First-principles data

Compound	Case	Functional	Remark	Mean length of the stretching bonds [Å]	Cartesian force constant between the bond's two atoms (along the bond) [eV/Å²]
hydroxylated (101) face of α-cristobalite SiO$_{2}$ with 4.9 OH nm⁻² present as single silanols	band of the C-H stretch of CH bonded to two C and Hf (4 modes per cell) at the reacting site after the step O-H* + Hf(MeCp)2Me(OMe) → O-Hf(MeCp)Me(OMe)* + MeCpH, 1.6 nm² cell	r2SCAN+rVV10	the product may have lower forms	1.082	33.4